Simulation summary

With vdW-DF3-opt2, we obtain for a Bi-on-Sn substitution (BiSn) in cubic IrSn₂ intermetallic (space group Fm3̄m, no. 225) (1 in 16) a N(E) within ~0.4 eV of E_F of 0.440 states/eV per atom.
With r2SCAN meta-GGA, we obtain for a neutral Fe-on-Ta antisite in Ba3FeTa2O9 (space group P-3m1) (30-atom cell) a N(E) within ~0.4 eV of E_F of 0.033 states/eV per atom, a spin polarisation near the Fermi level of -0.77 %, a net μ_spin per cell of 15 μ_B and a largest atomic spin magnetic moment of 4.058 μ_B.
Calculations on a (1 1 0)-oriented surface of tetragonal TiRuPtAl intermetallic (space group P4mm, no. 99) (8.9 Å film) with HSE06 hybrid DFT yield a calculated band gap of 0.0 eV.
Calculations on a Br-on-O substitution (Br_O) (site 2 of 4) in α-Cu₃V₂O₈ (1 in 16) with DFT (PBEsol) (remark: doubtful: the moment doesn't fit the electron count, so bands are partly filled on this k-mesh) yield a N(E) within ~0.4 eV of E_F of 0.293 states/eV per atom, a spin polarisation near the Fermi level of 4.14 %, a net μ_spin per cell of 1.206 μ_B and a largest atomic spin magnetic moment of 0.461 μ_B.
Calculations on the (100) surface of Li2PbGeSe4 (space group I-42m) (3.4 Å film) with r2SCAN meta-GGA yield an E_vac − E_VBM of 5.9 eV.
Calculations on a neutral Nb vacancy (VNb) in tetragonal hafnium niobium oxide (HfNbO₄) (space group P4̄2₁m, no. 113) (24-atom cell) with WC (remark: doubtful: a missing or small moment may come from starting with too little spin, or none) yield a N(E) within ~0.4 eV of E_F of 0.361 states/eV per atom.
Calculations on a vanadium-on-Nb substitution (site 2 of 4) in trigonal C1 Mo1 N4 Nb4 (space group P3m1, no. 156) (1 in 16) with PET-MAD-S 1.6 (machine-learned potential) yield a substitutional energy of 0.3 eV.
Calculations on a (112̄0)-oriented surface of rhombohedral chromium carbide (Cr₂C) (space group R3̄m, no. 166) (6.9 Å film) with DFT (PBEsol) yield an electron work function of 4.2 eV.
With r2SCAN meta-GGA, we obtain for a neutral Sr vacancy (VSr) in rhombohedral Ba1 Cl1 N1 Sr1 (space group R3m, no. 160) (28-atom cell, from the pure elements) an E_form of 4.2 eV.
Calculations on an Al-on-Zn substitution (AlZn) (site 2 of 3) in monoclinic ordered Mg₀.₃₇₅Cd₀.₂₅Zn₀.₃₇₅Se (space group Pm, no. 6) (1 in 6) with N12 (remark: doubtful: it includes the strain energy of another functional's geometry) yield a substitutional energy of 1.1 eV.
Calculations on a (100) film of TiPt5 (about 10 Å thick, with Co for the outermost Pt) with DFT (PBEsol) (remark: doubtful) yield a N(E) within ~0.2 eV of E_F of 1.143 states/eV per atom, a spin polarisation near the Fermi level of -57.83 % and a largest atomic spin magnetic moment of 1.770 μ_B.
Calculations on Zr5Ru (space group C2/m) with DFT (PBEsol) yield an average volume per atom of 20 Å^3/atom.
With DFT (PBEsol), we obtain for a (0 0 1)-oriented surface of orthorhombic Ta₆Cr₅Mn intermetallic (space group Immm, no. 71) (19.4 Å film) an electron work function of 4.8 eV.
Calculations on a neutral Sn vacancy (VSn) (site 1 of 2) in monoclinic ordered Sn₀.₂₅Ge₀.₇₅ (space group C2, no. 5) (36-atom cell) with r2SCAN meta-GGA yield a N(E) within ~0.4 eV of E_F of 0.218 states/eV per atom.
With DFT (PBEsol), we obtain for rhombohedral VInGa₃ intermetallic (space group R3̄m, no. 166) a formation energy per atom of 0.0 eV/atom.
With r2SCAN meta-GGA, we obtain for a (112̄0)-oriented surface of hexagonal YAgAl intermetallic (space group P6̄m2, no. 187) (11.4 Å film) (remark: doubtful: the cells may differ in a second way, such as a distortion that only some of them made, so their differences needn't come from the stated change) an electron work function of 3.8 eV.